First-principles data

Q: What does r2SCAN + Landauer transport give for interstitial O at the Σ3 (111)[1-10] symmetric tilt grain boundary in CsCl-type NiAl (with 7.04 solute atoms per square nanometre) (remark: this method missed its lab check on pure metals' clean boundaries; may not be converged)?
A: The Δγ_GB (specific resistance change from the clean GB) is 0.231 fΩ m², the area-specific resistance is 0.931 fΩ m², the mean electron reflectance is 50.1 % and the area-normalized Landauer conductance is 0.5382 ×10¹⁵ S/m².

Task: estimate the rev-vdW-DF2 result for the reaction Rh(CH3C(O)CC(CH3)O)(acac)* → Rh(acac)* + CH3C(O)CC(CH3)O* on Al/Rh-terminated RhAl(110) (acac: acetylacetonate) (remark: this method missed its lab check; the barrier may be too low, as DFT didn't follow the whole path).
Answer: E_a from the adsorbed reactant 0.54 eV

Task: estimate the PBEsol on r2SCAN+rVV10 geometries result for an unsupported 8-cation-layer (011) slab cleaved from ferroelectric o-Hf0.5Zr0.5O2 (Pca21) (polar axis c, Hf and Zr in alternate planes, at -1.5% biaxial strain, with 1 × (OH⁻ added on the positive face and H⁺ added on the negative face) per 36 Å² cell) (remark: not checked against measurements; rough, as the bare film leaves this phase).
Answer: E_ads per charge pair put on the faces of the bare film by taking up H2O (negative if favourable) -0.730 eV

Q: What does optB88-vdW//rev-vdW-DF2 give for α-tungsten hexachloride (remark: not checked against measurements; has imaginary modes)?
A: The harmonic-phonon reaction enthalpy for formation from solid W and Cl2 gas (298 K, 1 bar) is -1.105 eV/atom.